[DFT-r2SCAN] Al₂AgPd₂Sc (space group P3̄m1): orbital-resolved DOS at E_F for Sc 3d (eV⁻¹ per Sc atom) = 0.89, orbital-resolved DOS at E_F for Pd 4d (eV⁻¹ per Pd atom) = 0.17, orbital-resolved DOS at E_F for Ag 4d (eV⁻¹ per Ag atom) = 0.076, orbital-resolved DOS at E_F for Al 3p (eV⁻¹ per Al atom) = 0.37
[DFT-HSE06] AmBa₂S₆ (space group P4₂/nmc): computed direct band gap = 0.85 eV